| crystal | case | method | remark | result |
|---|---|---|---|---|
| α-cristobalite SiO2(101) with a single-silanol density of 4.9 nm⁻² | band of the O-H stretch of weakly hydrogen-bonded OH bonded to Si (the lower in wavenumber of 2 such; 2 modes per cell) at the reacting site before the step O-H* + SiMe2(NMe2)2 → O-SiMe(NMe2)2* + CH4, 1.6 nm² surface cell | r2SCAN+rVV10 | - | mean length of the stretching bonds 0.968 Å; Cartesian force constant between the bond's two atoms (along the bond) 47.1 eV/Å²; hydrogen-bond length from H to O 2.30 Å |
| 4-atom Mn cluster on the Ir(111) surface | best structure from the search, no reaction with the substrate | PBEsol | the same calculation in r2SCAN+rVV10 missed its lab check | binding energy per atom against isolated adatoms (positive if bound) 0.10 eV; energy to detach one atom as an isolated adatom 0.12 eV; binding energy per atom against free atoms (positive if bound) 4.29 eV; energy to split into adsorbed clusters of 2 and 2 atoms 0.36 eV |
| free-standing (101) slab of polar orthorhombic (Pca21) Hf0.5Zr0.5O2 with 8 cation layers | [001] polar axis, layer-by-layer Hf/Zr ordering, peroxide-type O adsorption on both faces (3 added O per face per 37 Å²) | r2SCAN+rVV10 | not checked against measurements; includes the effect of the field from its faces' net charge; the bare film is only metastable | energy change from the bare film (per O added as a peroxide, taking up O2, negative if favorable) 0.192 eV |
| hydroxylated bixbyite Y2O3(111) surface bearing 3.1 bridging OH/nm², after 0.5 OH/nm² were substituted by Br | 1.94 nm² supercell | rev-vdW-DF2//r2SCAN+rVV10 | - | shift of the vacuum level from the unmodified surface (against the potential deep in the slab) 0.38 eV |